sphalerite (ZnS), H(i), net spin 1 μB at charge 0 and 0 μB at charge -1 by HSE06 (remark: one charge is never the lowest (negative U)) -> acceptor ionization energy (−/0) 1.68 eV, trap depth Ec − Et (−/0) 1.70 eV
β-Si3N4 (P6_3/m, #176), C(Si)-Hf(Si) complex, net spin 1 μB at charge -1 and 0 μB at charge -2 by DD-r2SCAN (remark: it has rearranged away from the named sites) -> trap level Et − Ev (2−/−) 4.51 eV, trap depth Ec − Et (2−/−) 2.44 eV
sapphire (Al2O3), Ta(i), net spin 2 μB at charge -1 and 1 μB at charge -2, in a metastable form at charge -1 by HSE06 (remark: one charge is never the lowest (negative U)) -> trap level Et − Ev (2−/−) 6.01 eV, trap depth Ec − Et (2−/−) 2.11 eV
ordered In0.25Al0.75P (P-43m, #215), Mo(i), an ordered alloy by DD-RSH-CAM (remark: a lower state may be missing; less sure for a partly filled d or f shell; a charge may not be stable; this method missed its lab check) -> trap level Et − Ev (2+/3+) 0.21 eV, trap depth Ec − Et (2+/3+) 2.34 eV
zinc-blende AlAs (F-43m, #216), Si(Al)-V(As) complex, in its lowest form at each charge by r2SCAN (remark: the pair may not be bound; not checked against measurements) -> trap level Et − Ev (0/2+) 0.70 eV, shift per unit pressure of the (+2/0) defect level measured from the valence band edge, ET − EV -68 meV/GPa, pressure coefficient of the depth of the (+2/0) charge transition level below the conduction band edge 49 meV/GPa
cubic GaP, Ag(Ga) by HSE06 (remark: may be too deep; less sure for a partly filled d or f shell) -> acceptor ionization energy (−/0) 0.51 eV, trap depth Ec − Et (−/0) 1.75 eV, trap level Et − Ev (2−/−) 0.98 eV, trap depth Ec − Et (2−/−) 1.28 eV
α-Ge, V(Ge)-V(Ge) complex, net spin 2 μB at charge -2 and 1 μB at charge -3 by DD-r2SCAN (remark: the spin is unsure; a lower electronic state was found; less sure for a partly filled level) -> trap level Et − Ev (3−/2−) 0.46 eV, trap depth Ec − Et (3−/2−) 0.24 eV
ordered Mg0.5Zn0.5O (Pmc2_1, #26), Sn(Mg), an ordered alloy by G0W0 from r2SCAN + r2SCAN relaxation energies (remark: an unsure finite-size correction; a charge may not be stable; the host's gap may be too narrow; not converged with the cell's size; not checked against measurements) -> trap level Et − Ev (+/2+) 3.27 eV
GaAl3P4 (P-43m), interstitial Cl, an ordered alloy by DD-RSH-CAM (remark: a lower state may be missing; this method missed its lab check) -> trap level Et − Ev (−/+) 1.45 eV, trap depth Ec − Et (−/+) 1.01 eV
H-adatom-decorated Cr_Mo in isolated 1L 2H-MoTe2 by HSE06 (remark: the same atoms are lower as another defect; a charge is only barely stable; such values missed their lab check) -> trap level Et − Ev (0/+) 0.12 eV, donor ionization energy (0/+) 1.45 eV, Fermi-level position of the +1/0 charge-state transition, with the vacuum level as zero -5.10 eV
C (Fd-3m), S on C's site next to S on C's site, in its lowest form at each charge by r2SCAN -> trap level Et − Ev (+/2+) 2.14 eV, shift per unit pressure of the (+2/+1) defect level measured from the valence band edge, ET − EV -13 meV/GPa, pressure coefficient of the depth of the (+2/+1) charge transition level below the conduction band edge 18 meV/GPa
ordered In0.5Al0.5P (P-4m2, #115), Zn(Al) by r2SCAN with HSE06 band edges (remark: may be too deep; only probably shallow; this method missed its lab check) -> acceptor ionization energy (−/0) 0.10 eV, trap depth Ec − Et (−/0) 2.16 eV